Computed values

[MACE-MPA-0 (machine-learned potential)] KNaO8I2 (R-3m, No. 166): mean atomic volume = 19 Å3/atom
[PET-MAD-S 1.6 (machine-learned potential)] TeMoSe6 (Pmm2, No. 25): lowest Γ-point phonon frequency excluding acoustic modes (imaginary reported as negative) = -101.1 cm⁻¹
[DFT (r2SCAN)] HfNb3N4 (Imm2, No. 44), +2% equibiaxial strain in (100): longest Hf–neighbour distance in the first coordination sphere = 2.275 Å, ε⊥ (normal to the (100) plane) = -1.176 %
[r2SCAN+D3(BJ)] SnPt2Se6 (P-3m1), +3% biaxial strain in the (0001) plane: a-axis length = 3.870 Å, cell parameter along the c axis = 15.91 Å, ρ_calc = 7.908 g/cc, mean distance to the closest neighbouring atom = 2.606 Å, min. Se–1NN distance = 2.544 Å, longest Se–neighbour distance in the first coordination sphere = 2.727 Å
[DFT-PBEsol] Cd2Zn2S3Se (P3m1), +1.5% biaxial strain in the (0001) plane: elastic strain energy = 3.410 meV/atom, average in-plane stress (tensile positive) = 1.585 GPa
[SevenNet-l3i5+D3(BJ) (machine-learned potential)] Ga2SeS (R3m, No. 160): mean atomic volume = 23 Å3/atom
[PBE+D3(BJ)] CdHgTe2 (P-4m2, No. 115): mean atomic volume = 35 Å3/atom
[DFT (LDA)] Ti3PtSi4 (Pm, No. 6): DOS within ~0.2 eV of EF = 0.641 states/eV per atom